the reaction 2 MoOCl4(g) + 3 SiH4(g) → Mo(s) + MoO2Cl2(g) + 3 SiCl2(g) + 6 H2(g) | RPBE//rev-vdW-DF2 (remark: this method missed its lab check, putting depositions too far uphill) | reaction energy (electronic) 0.37 eV | Gibbs free energy of reaction at 200 °C and 1 bar partial pressure of each gas -3.17 eV | Gibbs free energy of reaction at 300 °C and 1 bar partial pressure of each gas -3.84 eV | Gibbs free energy of reaction at 400 °C and 1 bar partial pressure of each gas -4.52 eV
amorphous In2O3, In atom (bonded to 6 O; to 5 O without the defect; 2.52 Å from the defect) at interstitial H (charge -1; as a hydroxyl; nearest metals In at 2.5 Å, In at 2.7 Å, In at 2.9 Å, In at 2.9 Å and In at 3.1 Å) | HSE06 on r²SCAN geometries (remark: such values missed their lab check, which had only other elements; a learned potential made the glass; the structure isn't a minimum in HSE06; it may ionize in a larger cell; metals trap two of the electrons, and in HSE06 such forms are almost never as stable as charge +1) | ¹¹⁵In quadrupolar coupling constant C_Q -143 MHz
In-Ga-O in the amorphous phase (In:Ga at. ratio 2:1), O atom (bonded to 2 In and 1 Ga; 2.72 Å from the defect) at an O vacancy holding one H (charge +1; as H on metal; the missing O was bonded to 2 In and 2 Ga; nearest metals Ga at 1.8 Å, In at 2.2 Å, Ga at 2.3 Å, In at 2.4 Å and Ga at 3.4 Å) | r2SCAN (remark: such values missed their lab check; a learned potential made the glass; the structure isn't a minimum in HSE06) | ¹⁷O quadrupole coupling C_Q (eQV_zz/h) 5.14 MHz | electric-field-gradient (EFG) asymmetry η 0.84
Ga-Zn-O in the amorphous phase (Ga:Zn at. ratio 5:1), metal with a share of the trapped electrons at interstitial H (charge -1; with two electrons trapped on metals) | HSE06 ΔSCF on r²SCAN geometries (remark: not checked against measurements; a learned potential made the glass; without the cell's charged background, about 0.2 eV higher per unit of positive charge; some sites may ionize in a larger cell; most sites include a lasting rearrangement of the glass) | Zn 2p XPS binding-energy shift from the element's average in the defect-free film (mean over 9 Zn-occupied sites) -0.15 eV | lowest Zn 2p binding energy shift among 9 Zn sites with respect to the Zn average in the defect-free film -0.78 eV | Zn 2p core-level shift (CLS) from the mean Zn 2p BE of the defect-free film, maximum across the 9 sites that are Zn 0.74 eV
reaction Ni(Me-amd)2* → Ni(CH3NC(CH3)NCH2)(Me-amd)* + H* on Al/Ni-terminated NiAl(110) precovered with 11.0 H per nm², 1.64 nm² cell, Me-amd: N,N'-dimethylacetamidinate | rev-vdW-DF2 | breaking C-H bond distance at the TS 2.15 Å | TS imaginary mode frequency with a frozen slab (absolute value) 439 1/cm | net QTAIM charge on the adsorbate in the transition state -1.81 e | ΔE_ZPE‡ for the forward reaction -0.18 eV
polar o-phase (Pca21) HfO2 (001) layer between two grounded Si-terminated MoSi2 (001) contacts, 8 cation planes thick, tetragonal MoSi2 strained to fit the film, abrupt single-domain model, polarization counted from cubic fluorite, polarized from bottom to top, with one O moved from the film's outermost layer into the electrode at the bottom interface, one per 52 Å², neutral cell, planes counted from the interface that the polarization points away from | r²SCAN+rVV10 (remark: not checked against measurements) | out-of-plane polar cation–anion displacement in cation layer 2 0.33 Å | out-of-plane polar cation–anion displacement in cation layer 3 0.34 Å | out-of-plane polar cation–anion displacement in cation layer 4 0.34 Å | out-of-plane polar cation–anion displacement in cation layer 5 0.34 Å | out-of-plane polar cation–anion displacement in cation layer 6 0.35 Å | out-of-plane polar cation–anion displacement in cation layer 7 0.36 Å
corundum (Al2O3), Ta(Al) center, net spin 2 μB at charge 0 and 3 μB at charge -1 | HSE06 + one-dimensional multiphonon theory (remark: such values missed their lab check badly, and real capture can be far faster) | direct multiphonon electron capture cross-section at 300 K, charge state 0 1.7e-15 cm² | direct multiphonon electron capture cross-section at 150 K, charge state 0 2.3e-15 cm² | direct multiphonon electron capture cross-section at 450 K, charge state 0 1.4e-15 cm² | electron capture coefficient Cn at 300 K by direct multiphonon capture, initial charge state 0 3.1e-08 cm³/s | activation energy of the electron capture cross-section near 300 K, charge state 0 -0.01 eV
amorphous phase of In-Ga-Zn-O with 1:4:1 cation stoichiometry, Ga atom (bonded to 5 O; 3.96 Å from the defect) at an O vacancy holding one H (charge -1; as H on metal; the missing O was bonded to 1 In, 1 Ga and 2 Zn; nearest metals Zn at 1.9 Å, Zn at 2.0 Å, Ga at 2.2 Å, In at 2.2 Å and Ga at 3.4 Å) | LAK on r²SCAN geometries (remark: such values missed their lab check; a learned potential made the glass; metals trap two of the electrons, and in HSE06 such forms are almost never as stable as charge +1; includes a lasting rearrangement of the glass; the sign means little, as η is near 1) | quadrupole interaction constant C_Q of the ⁷¹Ga nucleus 7.7 MHz
hexagonal La2O3 (space group P-3m1), H(i)-v(O) pair, charge -3, spin 1, on the O site with 4 La at a mean 2.39 Å, about C3v symmetry, nucleus: O with 4 La at 2.30 to 2.50 Å, 2.5 Å from the atom with the most spin, mean of 3 alike | HSE06 (remark: not fully relaxed) | isotropic hyperfine interaction with the oxygen-17 nucleus -1.70 MHz | electron–nuclear dipolar coupling constant T for ¹⁷O (A∥ = A_iso + 2T) -1.45 MHz | ¹⁷O quadrupolar coupling constant CQ -1.39 MHz | EFG asymmetry (Vxx − Vyy)/Vzz 0.72 | N↑ − N↓ in the atom's Voronoi cell 0.107 electrons | atomic s spin population ρs (PAW sphere) 0.001 electrons
dissociation of adsorbed CH3CH2I into adsorbed CH3CHI and H on Ru(0001) with 1.3 preadsorbed ethylbenzene molecules per nm², 1.59 nm² cell, PhEt: ethylbenzene | RPBE//rev-vdW-DF2 (remark: any barrier to entering the layer is left out; further bonds break past the saddle; the top lies below the separated reactants or products) | transition-state level on the energy profile, with the gas-phase reactant as zero 1.24 eV
the gas-phase ligand exchange W(CH3)6 + SiH2Cl2 → W(CH3)5Cl + SiH2ClCH3 | r²SCAN-D4//ωB97X-D3(BJ) (remark: not checked against measurements) | enthalpy of the singlet transition state relative to the separated reactants at 298 K 131.1 kJ/mol
clean Ir(111), reaction W(CO)6 → W(CO)5* + CO* (dissociative adsorption), 1.02 nm² cell | RPBE//r²SCAN+rVV10 (remark: r2SCAN+rVV10 missed its lab check on barriers; a barrierless path may exist; a higher saddle may lie on the way; other bonds change too) | E_act, measured from the start of the reaction coordinate 0.04 eV | ΔETS with reactants at infinite separation as reference -0.45 eV | barrier for the reverse reaction 0.04 eV